DFT results

r2SCAN+rVV10 predicts that Tl2PuO2Cl4 in C2/m has a conduction-band density-of-states effective mass of 12 m_e, an effective density of states at the conduction band edge at 300 K of 1.1e+21 per cm³, a ΔE to next CB (same spin) of 0.15 eV, a ΔE from CBM to opposite-spin CBM of 0.29 eV, a mh* of 2.1 m_e and a m*_DOS,h of 3.1 m_e.

r2SCAN meta-GGA gives CaZn(AsO4)(OH) in P212121 a conduction-band density-of-states effective mass of 0.43 m_e, an effective density of states at the conduction band edge at 300 K of 7e+18 per cm³, a ΔE to next CB of 1.34 eV, a mh* of 2.9 m_e, a m*_DOS,h of 5.8 m_e and a hole effective density of states (Nv) at 300 K of 3.5e+20 per cm³.

r2SCAN meta-GGA predicts that triclinic FrSbBrF3 in P-1, no. 2 has a conduction-band density-of-states effective mass of 1.3 m_e, an effective density of states at the conduction band edge at 300 K of 3.6e+19 per cm³, a ΔE to next CB of 0.64 eV, a mh* of 6.9 m_e, a m*_DOS,h of 11 m_e and a hole effective density of states (Nv) at 300 K of 9e+20 per cm³.

r2SCAN+rVV10 gives monoclinic Sr4SbAsI2 in P2/m, no. 10 a conduction-band density-of-states effective mass of 0.84 m_e, an effective density of states at the conduction band edge at 300 K of 1.9e+19 per cm³, a ΔE to next CB of 0.01 eV, a mh* of 1.1 m_e, a m*_DOS,h of 1.9 m_e and a hole effective density of states (Nv) at 300 K of 6.5e+19 per cm³.

r2SCAN+U gives triclinic Li5Fe3Sn2O10 in P-1, no. 2 a conduction-band density-of-states effective mass of 18 m_e, an effective density of states at the conduction band edge at 300 K of 1.9e+21 per cm³, a ΔE to next CB (same spin) of 0.04 eV, a m*_DOS,h of 24 m_e, a hole effective density of states (Nv) at 300 K of 3e+21 per cm³ and a splitting between the top valence band and the next same-spin band of 0.00 eV.

r2SCAN meta-GGA gives Rb2BaOsO4 in I-4 a conduction-band density-of-states effective mass of 0.73 m_e, an effective density of states at the conduction band edge at 300 K of 1.6e+19 per cm³, a ΔE to next CB (same spin) of 3.23 eV, a ΔE from CBM to opposite-spin CBM of 0.56 eV, a mh* of 16 m_e and a m*_DOS,h of 14 m_e.

r2SCAN meta-GGA predicts that monoclinic KZnBr3·2H2O in P21/c, no. 14 has a conduction-band density-of-states effective mass of 0.40 m_e, an effective density of states at the conduction band edge at 300 K of 6.3e+18 per cm³, a ΔE to next CB of 0.83 eV, a mh* of 6.0 m_e, a m*_DOS,h of 5.9 m_e and a hole effective density of states (Nv) at 300 K of 3.6e+20 per cm³.

r2SCAN+U gives triclinic CaLaFeSbO6 in P1, no. 1 a conduction-band density-of-states effective mass of 0.54 m_e, an effective density of states at the conduction band edge at 300 K of 9.8e+18 per cm³, a ΔE to next CB (same spin) of 0.69 eV, a mh* of 12 m_e, a m*_DOS,h of 8.6 m_e and a hole effective density of states (Nv) at 300 K of 6.3e+20 per cm³.

r2SCAN+rVV10 predicts that tetragonal Tl2HgSiS4 in I-42m, no. 121 has a conduction-band density-of-states effective mass of 0.60 m_e, an effective density of states at the conduction band edge at 300 K of 1.2e+19 per cm³, a ΔE to next CB of 1.37 eV, a mh* of 0.96 m_e, a m*_DOS,h of 1.8 m_e and a hole effective density of states (Nv) at 300 K of 5.8e+19 per cm³.

r2SCAN meta-GGA predicts that Ba(O2)2 in C2 has a conduction-band density-of-states effective mass of 19 m_e, an effective density of states at the conduction band edge at 300 K of 2.1e+21 per cm³, a ΔE to next CB (same spin) of 0.17 eV, a mh* of 5.9 m_e, a m*_DOS,h of 7.2 m_e and a hole effective density of states (Nv) at 300 K of 4.8e+20 per cm³.

r2SCAN meta-GGA predicts that orthorhombic La4Au3O4Cl in Amm2, no. 38 has a conduction-band density-of-states effective mass of 2.2 m_e, an effective density of states at the conduction band edge at 300 K of 8.4e+19 per cm³, a ΔE to next CB of 0.04 eV, a mh* of 1.5 m_e, a m*_DOS,h of 3.2 m_e and a hole effective density of states (Nv) at 300 K of 1.5e+20 per cm³.

r2SCAN+rVV10 gives monoclinic Rb3Np2PuS6 in C2/m, no. 12 a conduction-band density-of-states effective mass of 6.6 m_e, an effective density of states at the conduction band edge at 300 K of 4.2e+20 per cm³, a ΔE to next CB (same spin) of 0.00 eV, a ΔE from CBM to opposite-spin CBM of 0.59 eV, a mh* of 2.3 m_e and a m*_DOS,h of 3.1 m_e.

r2SCAN meta-GGA gives α-copper(II) diphosphate a conduction-band density-of-states effective mass of 18 m_e, an effective density of states at the conduction band edge at 300 K of 1.9e+21 per cm³, a ΔE to next CB (same spin) of 0.00 eV, a mh* of 13 m_e, a m*_DOS,h of 13 m_e and a hole effective density of states (Nv) at 300 K of 1.2e+21 per cm³.

r2SCAN+rVV10 gives monoclinic Ba6TeSe3S2 in C2/m, no. 12 a conduction-band density-of-states effective mass of 0.93 m_e, an effective density of states at the conduction band edge at 300 K of 2.3e+19 per cm³, a ΔE to next CB of 0.50 eV, a mh* of 0.74 m_e, a m*_DOS,h of 1.0 m_e and a hole effective density of states (Nv) at 300 K of 2.6e+19 per cm³.

r2SCAN meta-GGA gives orthorhombic Al3O3N in Pnma, no. 62 a conduction-band density-of-states effective mass of 0.38 m_e, an effective density of states at the conduction band edge at 300 K of 5.9e+18 per cm³, a ΔE to next CB of 1.34 eV, a mh* of 1.7 m_e, a m*_DOS,h of 2.8 m_e and a hole effective density of states (Nv) at 300 K of 1.2e+20 per cm³.

r2SCAN+rVV10 predicts that monoclinic TbDyCl3 in C2/m, no. 12 has a conduction-band density-of-states effective mass of 2.8 m_e, an effective density of states at the conduction band edge at 300 K of 1.2e+20 per cm³, a ΔE to next CB of 0.11 eV, a mh* of 2.5 m_e, a m*_DOS,h of 5.5 m_e and a hole effective density of states (Nv) at 300 K of 3.3e+20 per cm³.

r2SCAN meta-GGA predicts that tetragonal Cs2RhCl2F4 in I4/mmm, no. 139 has a conduction-band density-of-states effective mass of 10 m_e, an effective density of states at the conduction band edge at 300 K of 8.3e+20 per cm³, a ΔE to next CB (same spin) of 1.92 eV, a ΔE from CBM to opposite-spin CBM of 1.50 eV, a mh* of 5.4 m_e and a m*_DOS,h of 4.6 m_e.

r2SCAN+rVV10 gives triclinic Nd(NO3)3·6H2O in P-1, no. 2 a conduction-band density-of-states effective mass of 9.5 m_e, an effective density of states at the conduction band edge at 300 K of 7.3e+20 per cm³, a ΔE to next CB of 0.03 eV, a mh* of 45 m_e, a m*_DOS,h of 17 m_e and a hole effective density of states (Nv) at 300 K of 1.8e+21 per cm³.

r2SCAN meta-GGA gives monoclinic AuSc2NpO8 in C2/m, no. 12 a conduction-band density-of-states effective mass of 31 m_e, an effective density of states at the conduction band edge at 300 K of 4.4e+21 per cm³, a ΔE to next CB of 0.38 eV, a mh* of 2.3 m_e, a m*_DOS,h of 2.6 m_e and a hole effective density of states (Nv) at 300 K of 1e+20 per cm³.

r2SCAN meta-GGA predicts that hexagonal K6CdO4 in P63mc, no. 186 has a conduction-band density-of-states effective mass of 0.44 m_e, an effective density of states at the conduction band edge at 300 K of 7.2e+18 per cm³, a ΔE to next CB of 2.04 eV, a mh* of 33 m_e, a m*_DOS,h of 36 m_e and a hole effective density of states (Nv) at 300 K of 5.4e+21 per cm³.

r2SCAN+rVV10 predicts that monoclinic Ra2HOAt in C2/m, no. 12 has a conduction-band density-of-states effective mass of 0.89 m_e, an effective density of states at the conduction band edge at 300 K of 2.1e+19 per cm³, a ΔE to next CB of 0.23 eV, a mh* of 3.3 m_e, a m*_DOS,h of 4.8 m_e and a hole effective density of states (Nv) at 300 K of 2.6e+20 per cm³.

r2SCAN meta-GGA gives BaSrH2Se in Cmcm a conduction-band density-of-states effective mass of 0.53 m_e, an effective density of states at the conduction band edge at 300 K of 9.8e+18 per cm³, a ΔE to next CB of 0.63 eV, a mh* of 0.73 m_e, a m*_DOS,h of 1.4 m_e and a hole effective density of states (Nv) at 300 K of 4e+19 per cm³.

r2SCAN meta-GGA predicts that CuScS2 in C2/m has a conduction-band density-of-states effective mass of 2.7 m_e, an effective density of states at the conduction band edge at 300 K of 1.1e+20 per cm³, a ΔE to next CB of 0.15 eV, a mh* of 0.53 m_e, a m*_DOS,h of 0.64 m_e and a hole effective density of states (Nv) at 300 K of 1.3e+19 per cm³.

r2SCAN+rVV10 gives tetragonal CsYTe4 in P4/nbm, no. 125 a conduction-band density-of-states effective mass of 2.4 m_e, an effective density of states at the conduction band edge at 300 K of 9.5e+19 per cm³, a ΔE to next CB of 0.18 eV, a mh* of 0.39 m_e, a m*_DOS,h of 0.93 m_e and a hole effective density of states (Nv) at 300 K of 2.3e+19 per cm³.